Simulation summary

| Crystal | Symmetry | System | Functional | Remark | Result |
|---|---|---|---|---|---|
| Pb2CGe | R3m | (11-20) surface, 8.2 Å film | r2SCAN+SOC | doubtful: it includes the strain energy of another functional's geometry | surface energy per unit area 0.88 J/m^2 |
| HfZr2SnO8 | #111 | - | GGA-PBE | - | Voigt–Reuss–Hill shear modulus 44.34 GPa; aggregate Young's modulus Y (VRH) 124.3 GPa; C11 307.0 GPa; C12 150.2 GPa; C13 167.0 GPa; C33 320.7 GPa |